DFT results

We ran rev-vdW-DF2 on Ti(cyclo[CCHCHCHCH]) adsorbed on Si-terminated TiSi(210) (axes b < c < a) and found that its q_ads (Bader) is -0.41 e, its adsorption-induced work function shift Δφ for a surface area of 0.97 nm² per adsorbate is -0.84 eV and its highest harmonic wavenumber of the adsorbate is 3128 cm-1.

When an inhibitor layer of butanethiol (bound by BuSH + OH* → C4H9S* + H2O) on a-SiO2 (4.1 OH/nm²) (supercell area of 1.45 nm²) is calculated with optB88-vdW//r2SCAN+rVV10 (remark: r2SCAN+rVV10 missed its lab check on layers' densities and losses; one patch of a glass that a learned potential made; the slab has a lower form; this layer may not form), the reaction energy per molecule for raising the grafting density from 0 to 0.7 nm⁻² is 0.06 eV, the reaction energy per molecule for raising the grafting density from 0.7 to 1.4 nm⁻² is 0.22 eV, the reaction energy per molecule for raising the grafting density from 1.4 to 2.1 nm⁻² is 0.01 eV and the reaction energy per molecule for raising the grafting density from 2.1 to 2.8 nm⁻² is 0.09 eV.

When one impact of a neutral 25 eV He atom on bare Si(100), with buckled dimers (p(2×2)) (incident along the normal, on a line that passes 1.79 Å from Si at the top and 0.84 Å from Si 1.4 Å below the top, slab at 0 K, depths below the host's highest atom, negative above it) is calculated with r2SCAN molecular dynamics (remark: one trajectory, not a mean), the slab kinetic energy at 453.6 fs is 5.28 eV.

We ran RPBE//r2SCAN+rVV10 on the reaction ZnI* + F* + SiI4(g) → ZnI2* + SiFI3(g) at a top Zn atom (originally bonded to 4 F and 1 O) on fluorinated w-ZnO(10-10) (11.9 F/nm²) (cell area 1.34 nm²) (remark: not checked against measurements; a state may be metastable; the surface is metastable, as it has a lower form) and found that its ΔE_rxn for the ligand-uptake step is -0.56 eV.

We ran ωB97M-V//ωB97X-D3(BJ) on gaseous RuBr3 (name: ruthenium tribromide) and found that its Ru 4d character of the added electron's orbital in the geometry-optimised anion is 85 %, its Ru 5s character of the added electron's orbital in the geometry-optimised anion is 10 %, its Br 4p character of the added electron's orbital in the geometry-optimised anion is 4 % and its RMS radius of the excess-electron orbital in the relaxed anion is 1.2 Å.

We ran r2SCAN+rVV10 on 4-atom W cluster on the Mo(110) surface (lowest-energy 3D or upright configuration) and found that its shortest W-W distance in the cluster is 2.39 Å, its closest contact with a surface Mo atom is 2.50 Å, its cluster net charge from Bader analysis is -0.04 e, its ms of the cluster (Hirshfeld, net) is 0.0 μ_B and its energy to detach the cluster from the support with its shape held frozen (positive if bound) is 14.86 eV.

When aqueous-phase Si–N bond breaking by HF in silicon nitride modeled by the Si(OH)3-NHSiH3 cluster (3 additional explicit water molecules, 1 M etchant, associative mechanism) is calculated with PBE0-D3(BJ)/SMD//B3LYP-D4 (remark: this method missed its lab check; the change with temperature is unreliable; ωB97M-V's Si-N barriers are far below those from measured etch rates), the log10 of the Eyring rate constant per bond (s⁻¹) at 80 °C and 1 M etchant is 4.0.

We ran ωB97M-V/SMD//B3LYP-D4 on aqueous-phase scission of the silicon–oxygen bond in Si(OSiH3)F2-OSiH3 (a molecular model for SiO2) by H2SO4 (reactants plus 3 explicit H2O, preformed etchant complex conc. 1 M, associative mechanism) (remark: this method missed its lab check) and found that its effective activation Gibbs energy at 25 °C (maximum rise above the lowest preceding minimum, reactants included) is 70.5 kJ/mol and its decadic logarithm of the Eyring–Polanyi rate per bond in s⁻¹ at 25 °C with the pre-formed etchant complex at 1 mol dm⁻³ is 0.4.